Simulation summary

We ran r2SCAN on 1/3[1̄21̄0](101̄0) slip in zirconium in P6₃/mmc, hexagonal and found that its length of the slip vector, b is 3.245 Å.

When a vacancy of Zn in wurtzite ZnO in P63mc (charge +1, spin 3/2, about C3v symmetry, nucleus: O with 4 Zn at 1.95 to 1.98 Å, 3.04 Å from the atom with the most spin, mean of 6 alike) is calculated with r2SCAN on HSE06 geometries, the eQV_zz/h at the ¹⁷O nucleus is -0.63 MHz and the Voronoi spin population of the atom is 0.042 electrons.

We ran PBEsol Born charges on the cell's unreacted Si-H bonds (7, held in place) around the step Si-H* + BCl3 → Si-BCl2* + HCl on Si(100)-(2×1), with one H on each dimer atom (1.2 nm² cell) (remark: not checked against measurements; rough, from few k-points) and found that its total stretching-mode intensity IIR before the reaction step (surface-normal field) is 95 km/mol.

We ran r2SCAN+rVV10 on wurtzite ZnO containing 25 at.% beryllium relative to total cations ((0001) layer biaxially strained by +3%, one Zn₃₆Be₁₂O₄₈ quasirandom cell, no configurational averaging) and found that its effective coordination number of Zn is 4.0, its average length of bonds to Zn is 1.981 Å, its effective coordination number of Be is 3.9, its average length of bonds to Be is 1.705 Å, its effective coordination number of O is 3.4 and its average length of bonds to O is 1.866 Å.

When the band of the C-C stretch of CH3 bonded to C (mixed with the rock of CH3 bonded to C; bend of CH bonded to two C and Ru; one mode per cell) at the reacting site after the step O-H* + Ru(EtCp)(dmpd) → O-Ru(EtCp)* + Hdmpd (dmpd = 2,4-dimethylpentadienyl) on α-cristobalite SiO₂(101) with a single-silanol density of 4.9 nm⁻² (1.6 nm² per periodic cell) is calculated with PBEsol (remark: the product may have lower forms), the average interatomic distance in the bonds that stretch is 1.522 Å.

We ran r2SCAN+rVV10 on an unsupported (001) nanosheet comprising 6 cationic layers of m-ZrO₂ (P21/c) (NH₃ uptake: 2 per 27 Å² per face) (remark: not checked against measurements) and found that its surface formation energy (mean of both faces, relative to the crystal and free NH3 at 0 K) is 0.42 J/m2, its formation energy relative to monoclinic P21/c bulk and gas-phase NH₃ at 0 K is 116.8 meV per cation and its E_ads per NH₃ on the clean slab (negative if exothermic) is -1.179 eV.

We ran detailed balance with unit sticking on rev-vdW-DF2 on Si2H6 adsorbed on Si-terminated ZrSi2(021) (axes c < a < b) (remark: this method missed its lab check on binding energies; a pose with a barely broken bond is lower; some starts fell apart, so it may be short-lived) and found that its desorption rate constant at 200 °C, log10(k/s⁻¹) is 10.9, its desorption rate constant at 300 °C, log10(k/s⁻¹) is 11.8 and its desorption rate constant at 400 °C, log10(k/s⁻¹) is 12.4.

We ran HSE06 (relaxed in HSE06) on O_i in a-In-Zn-O (In:Zn = 1:5) (remark: a learned potential made the glass; not checked against measurements, and a related check on crystals missed) and found that its standard deviation over sites of the effective correlation energy U is 0.27 eV.

We ran RPBE//rev-vdW-DF2 on Hf2Al3 in Fdd2 and found that its heat of formation is -0.42 eV/atom.

When an ordered monolayer of the alkyne C6H10 (R-C≡CH → RCC* + ½ H2, R = butyl) on W(110) (clean surface) (1-molecule cell, 4.72 molecules/nm²) is calculated with r2SCAN+rVV10 on rev-vdW-DF2 geometries (remark: this kind of calculation missed its lab check; such changes were mostly too negative), the work function shift relative to the uncoated surface is -1.25 eV.

When interstitial H in amorphous In-Ga-Zn oxide (In:Ga:Zn = 1:3:6) (charge +1, as a hydroxyl whose O is bonded to Zn at 1.94 Å, Zn at 1.99 Å, Zn at 2.07 Å, with the next O 1.77 Å from H) is calculated with r2SCAN (remark: a learned potential made the glass; this method's wavenumbers just missed their lab check), the harmonic vibrational frequency of the O-H stretch is 3216 cm-1, the bond length d(O-H) is 0.991 Å and the Bader charge of H is 0.62 e.

We ran r2SCAN on the (C_O + Hᵢ) complex in bixbyite indium oxide (charge +1, C1 symmetry, local vibrational mode: the 5th highest of 6, mainly a stretch of In-C) (remark: its lab check passed, but had no case like this) and found that its harmonic isotopic shift Δν relative to ¹²C on ¹³C labeling of the defect's C atom is -24.3 cm-1.

When gaseous SbCl3(PH3) (name: trichloro(phosphine)antimony) is calculated with r2SCAN-D4//ωB97X-D3(BJ) (remark: not checked against measurements; DFT may falsely share the charge between the ion's pieces), the adiabatic IE to a weakly bound cationic complex of fragments is 8.79 eV.

When a Si dangling bond (three O back bonds) near the SiO₂/Si(001) interface (model 2) (2.6 Å into the amorphous SiO2 from interface 1, total charge 0, reaction: Si• + H2O → Si-OH + H) is calculated with r2SCAN (remark: one path at one site in one model; not checked against measurements), the ΔE‡ (forward) is 0.98 eV, the activation energy of the reverse reaction is 1.39 eV and the energy of reaction (final minus initial state) is -0.40 eV.

We ran r2SCAN on Si substituting for Ga at a mixed (a+c) threading dislocation in gallium nitride in P6₃mc, hexagonal (1/3⟨11-23⟩ dislocation on (11̄00), line parallel to [0001], energetically preferred core among those found, defect–defect distance along the line 10.4 Å) (remark: this method missed its lab check in Si; the core shifts or is rebuilt, so it depends on the defects' spacing; may not be converged with the cell's size) and found that its segregation energy to the dislocation for charge state +1, sign chosen so that positive means attraction is 0.96 eV.

We ran optB88-vdW//rev-vdW-DF2 on CH₃CHCHC* → CH₂CHCHC* + H* on N/Ti-terminated TiN(100) (remark: the same calculation in rev-vdW-DF2 missed its lab check) and found that its activation energy (Ea) relative to the adsorbed reactant state is 1.24 eV.

When an O atom (bonded to 1 In, 1 Ga and 2 Zn at 1.87 to 2.41 Å) in In-Ga-Zn oxide (amorphous, 1:1:4 metal atomic ratio) (pristine structure from quench run 2) is calculated with r2SCAN (remark: such values missed their lab check; a learned potential made the glass), the ¹⁷O quadrupole coupling constant (C_Q) is 3.86 MHz and the electric-field-gradient (EFG) asymmetry η is 0.46.

When the AlI⁺ + O dissociation pathway of isolated AlOI⁺ is calculated with ωB97M-V//ωB97X-D3(BJ) (remark: not checked against measurements), the dissociation energy (T = 0 K) is 3.58 eV.

When Br adsorbed on free-standing single-layer h-BN is calculated with HSE06 (remark: such sites, shapes and spins missed their lab check), the total spin magnetization for charge state +1 is 0.0 μ_B, the Br–N bond length to the nearest neighbor (q = +1) is 1.95 Å, the Bader net charge on bromine in charge state +1 is 0.25 e, the total spin magnetization for charge state 0 is 1 μ_B, the Br–N bond length to the nearest neighbor (q = 0) is 2.73 Å and the Bader net charge on bromine in charge state 0 is -0.18 e.

We ran r2SCAN+rVV10//rev-vdW-DF2 on the reaction Ru(acac)2(CO)2(g) + 3 HCHO(g) → Ru(s) + 3 C2H2(g) + 9 CO(g) + 7 H2(g) (acac: acetylacetonate) (remark: this method missed its lab check, putting depositions too far uphill) and found that its ZPE-uncorrected reaction energy (electronic energies only) is 18.33 eV, its thermodynamic driving force as ΔG of reaction at 200 °C, each gas at 1 bar is 6.02 eV, its thermodynamic driving force as ΔG of reaction at 300 °C, each gas at 1 bar is 3.88 eV and its thermodynamic driving force as ΔG of reaction at 400 °C, each gas at 1 bar is 1.74 eV.

We ran a collision-limit estimate on PBE0-D3(BJ) with Lindemann falloff on the gas-phase reaction RhH(PF3)4 → RhH(PF3)3 + PF3 (remark: not checked against measurements) and found that its log10 of the upper-bound rate coefficient in s⁻¹ (300 °C, 100 Pa N₂ buffer gas) is 6.5.

We ran PBE0-D3(BJ) on r2SCAN+rVV10 geometries on one N2 molecule in hydrogenated amorphous carbon (a-C:H) with 36% H (modelled as C96H54) (at one cell's bottleneck, in a ring of 17 C atoms, centred 1.58 Å from the nearest atom of the undisturbed glass, closest contact N to H 2.01 Å) (remark: not checked against measurements; the glass is a bond-switching model; for the intact gas, which may also react with the glass) and found that its permeation energy barrier ΔE_perm (top of the easiest pathway through the glass, with the free gas as zero) is 2.02 eV and its migration energy Em (deepest site to the peak of the lowest-barrier path across the glass) is 2.08 eV.

When the gas-phase reaction Sn(NEt2)4 → Sn(NHEt)(NEt2)3 + C2H4 is calculated with PBE0-D3(BJ), the imaginary frequency of the transition state (absolute value) is 1074 cm-1, the TS C-H bond distance (cleaving bond) is 1.690 Å, the TS N-C bond distance (cleaving bond) is 1.551 Å and the RTS(N-H) for bond formation is 1.153 Å.

We ran B2GP-PLYP-D3(BJ)//ωB97X-D3(BJ) on dissociative electron attachment to gas-phase SiF₃(NiPr₂) producing SiF₃⁻ and NiPr₂ (remark: not checked against measurements) and found that its thermochemical threshold at 0 K is 2.18 eV.